DFT results

Rb2ZnTe2 (#72), phosphorus atom occupying a tellurium lattice site (P_Te), 1-in-12 replacement by r2SCAN meta-GGA => ΔE_sub 2.14 eV
Tl2GeSe3 (#2), boron atom occupying a germanium lattice site (B_Ge), 1-in-6 replacement by optPBE-vdW (remark: doubtful: it includes the strain energy of another functional's geometry) => ΔE_sub 1.22 eV